Calculated properties

With r2SCAN, we obtain for GaNi4Mn2Ge [R-3m] a computed band gap of 0.00 eV.

With r2SCAN, we obtain for Mg3Na3As2P [P4/nmm] a computed band gap of 1.83 eV.

Calculations on V2RbHS2 [P4/mmm] with HSE06 yield a computed band gap of 1.70 eV.

Calculations on carbon [Fmmm] with HSE06 yield a computed band gap of 0.00 eV. When C (phase not stated) is measured, the band gap is 5.47 eV (300 K).

Calculations on Hg3Te2I2 [Pmma] with HSE06 yield a computed band gap of 0.00 eV. In experiments on Hg3Te2I2 (C2/c), the band gap is 1.93 eV (direct).

With HSE06, we obtain for LaLuS3 [Pnma] a computed band gap of 3.38 eV.

Calculations on NaCl-type terbium nitride with r2SCAN (remark: 4f levels left out) yield a computed band gap of 0.36 eV.

Calculations on Mg3Li2Te4 [P-43m] with DD-RSH-CAM with spin-orbit coupling yield a computed band gap of 3.81 eV.

With r2SCAN, we obtain for BaZr(BO3)2 [R-3m] a computed band gap of 4.48 eV.

With r2SCAN, we obtain for CoMnLu [Imma] a computed band gap of 0.00 eV.

With r2SCAN, we obtain for Zn4Pd4La3 [Immm] a computed band gap of 0.00 eV.

Calculations on Ti2MgO4 [Fd-3m] with HSE06 yield a computed band gap of 1.53 eV.

Calculations on BaKSb [P6_3/mmc] with HSE06 yield a computed band gap of 0.80 eV.

Calculations on V3Ta3Ba8O23 [R3m] with HSE06 yield a computed band gap of 4.21 eV.

Calculations on PbSrBr4 [I4_1/amd] with HSE06 yield a computed band gap of 4.20 eV.

With r2SCAN, we obtain for Y3MgH4 [P-43m] a computed band gap of 0.00 eV.

Calculations on LaIr [Pm-3m] with PBE yield a computed band gap of 0.00 eV.

Calculations on rubidium scandium double tungstate [P-3m1] with HSE06 yield a computed band gap of 5.75 eV.

Calculations on tetragonal bismuth oxide bromide [P4/nmm] with HSE06 yield a computed band gap of 3.04 eV. Experiment gives it a band gap of 2.64 eV (PbFCl type).

Calculations on Zr3Ba3O6N2 [C2/m] with r2SCAN yield a computed band gap of 2.56 eV.

With r²SCANh, we obtain for zinc-blende gallium nitride [F-43m] a computed band gap of 2.93 eV. Experimentally, GaN (F-43m) has a band gap of 3.23 eV (zincblende, 298 K).

With DD-RSH-CAM with spin-orbit coupling, we obtain for CsPF6 [R-3] a computed band gap of 15.03 eV.

With r²SCANh, we obtain for ordered ZnSiAs0.5P1.5 [P222_1] a computed band gap of 1.81 eV.

With r2SCAN, we obtain for V3Mg2Cu2KO12 [C2/c] a computed band gap of 1.02 eV.